| Formula | Space group | Functional | Bulk modulus [GPa] |
|---|---|---|---|
| K2Rh3Te6 | C2/m | r²SCAN+rVV10 | 37 |
| MgSnTe2 | R-3m | r²SCAN+rVV10 | 49 |